Calculated properties

According to rev-vdW-DF2, Ni(CO)3 adsorbed on (110)-oriented, Al/Ni-terminated NiAl after predeposition of 12.8 Al atoms per nm² (surface cell area 0.94 nm²) (remark: the surface itself rearranges) has a work function change on adsorption of 0.17 eV and a highest harmonic wavenumber of the adsorbate of 2042 cm-1.

According to r²SCAN+rVV10, N(SiH3)3 (TSA) adsorbed on clean titanium (0001) (coverage 0.84 per nm², reacted: split into Si3NH3 (on Ti) and 6 × H (on Ti), 6 Si-H bonds opened) (remark: may include a change of the slab's magnetic state; the slab's magnetism is unchecked; the slab's magnetism is probably much exaggerated) has a work function change on adsorption of 0.16 eV and a magnitude of the adsorbate's Hirshfeld spin moment of 0.20 μB.

At the rev-vdW-DF2 level, atomic carbon adsorbed on molybdenum (321) with carbon preadsorbed at 9.0 atoms/nm² (surface cell area 1.11 nm²) (remark: the surface itself rearranges; the search may have missed a lower arrangement of the layer; may include a further rebuilding of the surface) shows a work function change on adsorption of 0.02 eV.